First-principles data

- Al(CH₃)Cl adsorbate on Mo(111): optB88-vdW//rev-vdW-DF2 (remark: the same calculation in rev-vdW-DF2 missed its lab check; some starts fell apart, so it may be short-lived) ΔEf [Al(s), CH₄(g), HCl(g), H₂(g) reference] -3.15 eV
- CH₃C(CH)C(CH₂)CH₃ adsorbate on Ru(101̄1): optB88-vdW//rev-vdW-DF2 (remark: the same calculation in rev-vdW-DF2 missed its lab check) formation energy relative to CH₄(g) and H₂(g) 3.48 eV
- molecular O₂ interstitial defect in low-density a-InGaZnO₄ (4.75 g/cc), EF = E_CBM, with respect to O₂(g), site bordering a void, geometry at charge 0: spin-triplet O₂, both O atoms without metal bonds: HSE06 (relaxed in HSE06) (remark: a learned potential made the glass; not checked against measurements, and a related check on crystals missed; without dispersion; one site in one model) E^f (q = -1) -0.47 eV, E^f (q = -2) -0.65 eV